compound  system  method  remark  mean distance between titanium and its coordinating neighbours [Å]  Ti effective coordination number  mean distance between bismuth and its coordinating neighbours [Å]  Bi effective coordination number  mean distance between tantalum and its coordinating neighbours [Å]  Ta effective coordination number
anatase TiO₂ supercell of 8 formula units with 1 Bi and 1 Ta substituting for Ti  most favorable arrangement found, P1 symmetry, no external stress  r2SCAN+rVV10  not checked against measurements  1.937  5.6  2.291  5.6  1.971  5.9